- α-cristobalite SiO2(101) surface with 2.4 OSi(CH3)3 and 2.4 OH groups per nm², O atom (in O3; bonded to 2 O) of reacted O3 (turned into CH3O3 (with CH3 from the slab, on Si)), 0.61 nm⁻² coverage: r2SCAN ΔSCF on r2SCAN+rVV10 geometries (remark: not checked against measurements; one of several forms of this termination; other products may be lower; less sure, as electrons probably drifted into a level that the hole pulls down) O 1s BE shift (reference: O attached to O in O3 vapor) -1.92 eV, final-state contribution to the O 1s core-level shift relative to O bonded to O in gas-phase O3 -1.77 eV